First-principles data

With RPBE at r2SCAN's lattice, we obtain for a complex of hafnium substituting for aluminum and oxygen substituting for nitrogen (Hf_Al–O_N) in w-AlN (Cs-symmetric defect, net charge -1) a mean O–Al distance (defect O to 2 Al neighbours) of 1.789 Å.